Simulation summary

At the HSE06 with spin–orbit coupling level, the CdS0.625Se0.25Te0.125/Hg0.375Cd0.625S0.4375Se0.5Te0.0625 heterojunction, (001) orientation, at the in-plane lattice constant of InP shows an electron barrier from the first layer into the second of -0.493 eV, a hole barrier from the first layer into the second of -0.143 eV, a theoretical first layer's gap of 1.451 eV and a theoretical second layer's gap of 0.816 eV.
According to r²SCAN+rVV10, rock-salt MgO(100) with a cubic Ir(100) overlayer has a shortest distance across of 2.23 Å and an interface dipole of 2.18 eV.
At the r2SCAN level, a film of crystalline Cu3Mo on ZrO2, interfacial oxygen 7 nm⁻² (remark: a learned potential made the glass) shows a work function of the parted electrode of 5.421 eV and a unrelaxed work of separation of 2.796 J/m².
According to r²SCAN+rVV10, the GeP homobilayer has a work of separation of 0.284 J/m², a shear stiffness of 32.5 GPa/nm and a gap between the layers' outermost nuclei of 1.830 Å.